Relaxed structures from a DFT study of Y on Ta's site at the ⟨100⟩ edge dislocation in Ta (Im-3m)

They can include metastable forms and reference structures, such as a clean host or a free molecule. Learned potentials proposed many of the starting structures, and made any amorphous part.

The defect in the perfect supercell (Ta251Y), relaxed in PBEsol with the first 46 atoms held:
252
Lattice="22.9729 0 0 11.4865 20.8855 0 0 0 9.2825" pbc="T T T"
Ta 11.487 2.321 0
Ta 11.487 6.962 0
Ta 9.846 9.283 0
Ta 13.127 9.283 0
Ta 16.409 9.283 0
Ta 21.332 11.603 0
Ta 24.614 11.603 0
Ta 27.896 11.603 0
Ta 22.973 13.924 0
Ta 22.973 18.565 0
Ta 11.487 0 2.321
Ta 11.487 4.641 2.321
Ta 9.846 6.962 2.321
Ta 13.127 6.962 2.321
Ta 8.205 9.283 2.321
Ta 11.487 9.283 2.321
Ta 14.768 9.283 2.321
Ta 19.691 11.603 2.321
Ta 22.973 11.603 2.321
Ta 26.255 11.603 2.321
Ta 21.332 13.924 2.321
Ta 24.614 13.924 2.321
Ta 22.973 16.244 2.321
Ta 11.487 2.321 4.641
Ta 11.487 6.962 4.641
Ta 9.846 9.283 4.641
Ta 13.127 9.283 4.641
Ta 16.409 9.283 4.641
Ta 21.332 11.603 4.641
Ta 24.614 11.603 4.641
Ta 27.896 11.603 4.641
Ta 22.973 13.924 4.641
Ta 22.973 18.565 4.641
Ta 11.487 0 6.962
Ta 11.487 4.641 6.962
Ta 9.846 6.962 6.962
Ta 13.127 6.962 6.962
Ta 8.205 9.283 6.962
Ta 11.487 9.283 6.962
Ta 14.768 9.283 6.962
Ta 19.691 11.603 6.962
Ta 22.973 11.603 6.962
Ta 26.255 11.603 6.962
Ta 21.332 13.924 6.962
Ta 24.614 13.924 6.962
Ta 22.973 16.244 6.962
Y 0 0 0
Ta 3.308 0 0.001
Ta 6.574 0.001 0
Ta 9.846 0 0
Ta 13.128 0 0
Ta 16.4 0 0
Ta 19.666 0 -0.001
Ta 4.934 2.326 0.001
Ta 8.206 2.322 0
Ta 14.767 2.322 -0.001
Ta 18.04 2.327 -0.001
Ta 1.708 2.409 0.001
Ta 6.571 4.643 0.001
Ta 9.848 4.642 0
Ta 13.126 4.643 0
Ta 16.403 4.644 0
Ta 3.3 4.665 0
Ta 19.675 4.665 0
Ta 22.973 4.656 0
Ta 4.926 6.965 0
Ta 8.207 6.963 0.001
Ta 14.765 6.964 0
Ta 18.048 6.965 -0.001
Ta 21.335 6.973 0
Ta 24.614 6.972 0
Ta 6.566 9.284 0
Ta 19.69 9.284 0
Ta 22.974 9.286 0
Ta 26.257 9.285 0
Ta 8.204 11.602 0
Ta 11.486 11.6 0
Ta 14.77 11.601 0
Ta 18.052 11.602 0
Ta 9.847 13.915 0.001
Ta 13.125 13.914 0
Ta 16.412 13.921 0.001
Ta 19.694 13.922 0
Ta 26.253 13.923 0
Ta 29.534 13.922 0
Ta 11.487 16.23 0
Ta 14.785 16.221 0
Ta 18.057 16.242 0.001
Ta 21.334 16.243 0
Ta 24.613 16.244 0
Ta 27.889 16.243 0
Ta 31.16 16.222 0.001
Ta 13.191 18.475 0.003
Ta 32.752 18.477 0
Ta 16.42 18.56 0.001
Ta 19.693 18.564 0.001
Ta 26.254 18.564 0
Ta 29.526 18.561 -0.001
Ta 4.934 0 2.324
Ta 8.207 -0.001 2.32
Ta 14.766 0.001 2.319
Ta 18.04 0.001 2.323
Ta 3.294 2.332 2.326
Ta 6.574 2.324 2.322
Ta 9.848 2.32 2.32
Ta 13.125 2.321 2.32
Ta 16.401 2.325 2.321
Ta 19.681 2.332 2.324
Ta 22.973 2.34 2.329
Ta 4.933 4.646 2.326
Ta 8.211 4.643 2.321
Ta 14.763 4.644 2.321
Ta 18.041 4.647 2.324
Ta 24.619 4.649 2.325
Ta 21.329 4.651 2.324
Ta 6.568 6.966 2.321
Ta 16.406 6.967 2.319
Ta 19.69 6.968 2.322
Ta 22.974 6.97 2.321
Ta 26.256 6.966 2.323
Ta 18.049 9.285 2.32
Ta 21.332 9.287 2.321
Ta 24.615 9.287 2.321
Ta 27.897 9.285 2.321
Ta 6.563 11.601 2.321
Ta 9.845 11.6 2.322
Ta 13.128 11.6 2.321
Ta 16.411 11.601 2.32
Ta 8.204 13.92 2.323
Ta 11.486 13.916 2.322
Ta 14.77 13.918 2.323
Ta 18.053 13.92 2.32
Ta 27.893 13.92 2.321
Ta 9.842 16.237 2.326
Ta 13.131 16.236 2.325
Ta 16.419 16.239 2.326
Ta 19.697 16.243 2.321
Ta 26.25 16.242 2.32
Ta 29.527 16.24 2.325
Ta 11.487 18.546 2.331
Ta 14.78 18.554 2.327
Ta 18.06 18.561 2.322
Ta 21.335 18.565 2.32
Ta 24.612 18.565 2.32
Ta 27.886 18.562 2.321
Ta 31.166 18.556 2.324
Ta 1.703 -0.002 2.401
Ta 21.272 -0.002 2.398
Ta 0.001 0.001 4.641
Ta 3.314 -0.001 4.643
Ta 6.574 0 4.643
Ta 9.846 0 4.641
Ta 13.128 0 4.642
Ta 16.399 0.001 4.64
Ta 19.66 0.002 4.64
Ta 1.648 2.33 4.641
Ta 4.937 2.335 4.641
Ta 8.213 2.324 4.642
Ta 14.761 2.325 4.641
Ta 18.037 2.335 4.64
Ta 21.327 2.33 4.64
Ta 6.574 4.648 4.642
Ta 9.849 4.643 4.642
Ta 13.125 4.644 4.641
Ta 16.4 4.648 4.641
Ta 3.291 4.652 4.642
Ta 19.683 4.652 4.64
Ta 22.974 4.652 4.64
Ta 4.927 6.967 4.641
Ta 8.208 6.966 4.642
Ta 14.765 6.965 4.641
Ta 18.046 6.967 4.641
Ta 21.333 6.962 4.641
Ta 24.614 6.963 4.641
Ta 6.565 9.284 4.641
Ta 19.69 9.282 4.641
Ta 22.973 9.286 4.641
Ta 26.256 9.283 4.641
Ta 8.205 11.603 4.641
Ta 11.487 11.6 4.641
Ta 14.769 11.603 4.642
Ta 18.05 11.603 4.642
Ta 9.846 13.924 4.642
Ta 13.127 13.924 4.641
Ta 16.414 13.919 4.642
Ta 19.695 13.921 4.642
Ta 26.252 13.92 4.641
Ta 29.533 13.919 4.641
Ta 11.486 16.235 4.643
Ta 14.777 16.234 4.643
Ta 18.06 16.238 4.642
Ta 21.334 16.242 4.642
Ta 24.611 16.242 4.641
Ta 27.886 16.238 4.641
Ta 31.17 16.234 4.641
Ta 13.133 18.557 4.643
Ta 16.423 18.551 4.643
Ta 19.699 18.561 4.642
Ta 26.247 18.562 4.641
Ta 29.523 18.552 4.641
Ta 32.813 18.556 4.642
Ta 1.702 0.002 6.884
Ta 21.271 0.002 6.882
Ta 4.934 0 6.96
Ta 8.207 -0.001 6.963
Ta 14.767 0.001 6.963
Ta 18.039 0.001 6.959
Ta 3.294 2.331 6.958
Ta 6.574 2.323 6.962
Ta 9.848 2.321 6.963
Ta 13.125 2.321 6.962
Ta 16.4 2.325 6.961
Ta 19.68 2.332 6.956
Ta 22.974 2.34 6.952
Ta 4.933 4.646 6.958
Ta 8.21 4.644 6.962
Ta 14.763 4.643 6.962
Ta 18.041 4.647 6.957
Ta 24.619 4.65 6.957
Ta 21.329 4.651 6.958
Ta 6.567 6.966 6.962
Ta 16.406 6.966 6.963
Ta 19.69 6.968 6.959
Ta 22.974 6.97 6.961
Ta 26.257 6.966 6.96
Ta 18.049 9.285 6.962
Ta 21.332 9.287 6.961
Ta 24.615 9.287 6.961
Ta 27.898 9.286 6.962
Ta 6.564 11.601 6.962
Ta 9.845 11.599 6.961
Ta 13.128 11.6 6.962
Ta 16.411 11.6 6.963
Ta 8.204 13.92 6.96
Ta 11.486 13.916 6.962
Ta 14.77 13.919 6.96
Ta 18.053 13.919 6.963
Ta 27.892 13.921 6.962
Ta 9.841 16.237 6.958
Ta 13.132 16.235 6.959
Ta 16.419 16.239 6.959
Ta 19.697 16.242 6.962
Ta 26.249 16.243 6.962
Ta 29.527 16.24 6.957
Ta 11.487 18.547 6.954
Ta 14.779 18.554 6.959
Ta 18.059 18.562 6.962
Ta 21.335 18.565 6.962
Ta 24.612 18.566 6.963
Ta 27.886 18.562 6.961
Ta 31.166 18.555 6.957
Ta 21.269 2.411 9.28
